Simulation summary

| formula | space group | system | functional | result |
|---|---|---|---|---|
| ordered Mg₀.₂₅Cd₀.₇₅S | P-4m2, tetragonal | - | DFT (r2SCAN) | theoretical minimum direct band gap 2.005 eV |
| Sb₆WO₁₂ | R-3, rhombohedral | - | r²SCAN+D3(BJ) | Γ-point frequency of the computational cell's topmost phonon branch 875.5 cm⁻¹ |
| ordered Cd₀.₅Mg₀.₅S₀.₅Te₀.₅ | Pmm2, orthorhombic | (100) in-plane biaxial strain of -2.25%, no out-of-plane cell relaxation | hybrid DFT (HSE06) | theoretical Eg 1.88 eV |
| Rb₂AuAs | Cmcm, orthorhombic | - | PET-OMAD-S+D3(BJ) (machine-learned potential) | V/N 29.0 Å^3/atom |